Calculated properties

La2Pd2Pt2AgGa3 in I212121, no. 24 / HISS / calculated energy band gap: 0.00 eV
tetragonal potassium tetrahydridoborate / TASK / calculated energy band gap: 8.66 eV
SrIr2Si2 (100) surface in P4/nmm, no. 129, t_film = 8.3 Å / DFT-PBEsol / calculated energy band gap: 0.00 eV
Zr6C2N in P42/mnm, (101) surface, 9.5 Å film / hybrid DFT (HSE06) / calculated energy band gap: 0.00 eV
SrMgAu (010) surface in Pnma, no. 62, t_film = 4.5 Å / DFT (r2SCAN) / calculated energy band gap: 0.00 eV
PbZnTe2 in R3m, no. 160, freestanding sheet, 3-layer stack / HSE06+D3 / calculated energy band gap: 1.38 eV
ZrNi2Al5 in I4/mmm, no. 139 / DFT (r2SCAN) / calculated energy band gap: 0.00 eV
rutile germanium(IV) oxide (100) surface, t_film = 11.1 Å / DFT (LDA) / calculated energy band gap: 2.04 eV [experiment: bulk GeO2 (rutile, P42/mnm): band gap 4.68 eV]
In2TeMoO8 in Cmmm, (010) surface, 10.4 Å film / DFT (r2SCAN) (remark: doubtful: the gap is so narrow that the bands may be crossed or inverted) / calculated energy band gap: 0.11 eV
trilead tetraoxide (100) surface in Pbam, no. 55, t_film = 10.2 Å / HISS / calculated energy band gap: 2.79 eV [experiment: bulk Pb3O4 (red lead, P42/mbc): band gap 2.25 eV]
Ti3Ga (111) surface in Pm-3m, no. 221, t_film = 13.7 Å / DFT (LDA) / calculated energy band gap: 0.00 eV
AgCuF3 (100) surface in Pnma, no. 62, t_film = 8.3 Å / DFT-PBEsol / calculated energy band gap: 0.00 eV
Al2Ga4P5As in P1, no. 1 / GW (G0W0 from r²SCAN) / calculated energy band gap: 2.32 eV
Ca5MgS6 in C2/m, (010) surface, 17.7 Å film / hybrid DFT (HSE06) / calculated energy band gap: 3.36 eV
RuRh2Pd in R-3m, (11-20) surface, 5.4 Å film / DFT (r2SCAN) / calculated energy band gap: 0.00 eV
WTiO4 (100) surface in P21212, no. 18, t_film = 7.0 Å / DFT-PBEsol / calculated energy band gap: 0.00 eV
Mg4YPt5 in P4/mmm / hybrid DFT (HSE06) / calculated energy band gap: 0.00 eV
TiNbMoCo (010) surface in Imm2, no. 44, t_film = 8.5 Å / WC / calculated energy band gap: 0.00 eV
beta-lanthanum disulphide / DFT (LDA) / calculated energy band gap: 0.34 eV
Zr2O (11-20) surface in P-3m1, no. 164, t_film = 6.5 Å / DFT (r2SCAN) / calculated energy band gap: 0.00 eV
HfS2Cl2 in C2/m / HSE06+D3(BJ) / calculated energy band gap: 2.55 eV
Cd3Zn2S5 in C2, (100) surface, 8.9 Å film / hybrid DFT (HSE06) / calculated energy band gap: 2.30 eV
Ta2NbRu2Cu, thin film exposing the (110) face, ≈8 Å thick, Ru → Ni substitution at the outermost Ru sites / DFT-PBEsol / calculated energy band gap: 0.00 eV
CaMgCu (110) surface in P21/c, no. 14, t_film = 8.3 Å / DFT (LDA) / calculated energy band gap: 0.00 eV
SrNi2Ga2 in P4/nmm, no. 129 / OFR2 / calculated energy band gap: 0.00 eV
Ga2AlInSe6 in Cm, no. 8 / DFT (LDA) / calculated energy band gap: 1.22 eV
Co2Pt, thin film exposing the (001) face, ~11 Å thick / HISS / calculated energy band gap: 0.00 eV
Au2In (100) surface in Cmc21, no. 36, t_film = 6.6 Å / hybrid DFT (HSE06) / calculated energy band gap: 0.00 eV
Ba2IrBiO6 in P-1, no. 2 / HSEsol (remark: doubtful) / calculated energy band gap: 0.88 eV
TiV2C2, thin film exposing the (11-20) face, ~7 Å thick, indexed on the ordered crystal's axes / hybrid DFT (HSE06) / calculated energy band gap: 0.00 eV
ScCoGe in P-62m, (10-10) surface, 11.0 Å film / HSE12s / calculated energy band gap: 0.00 eV
PtTe5 (100) surface in Cmmm, no. 65, t_film = 4.1 Å / DFT (r2SCAN) / calculated energy band gap: 0.00 eV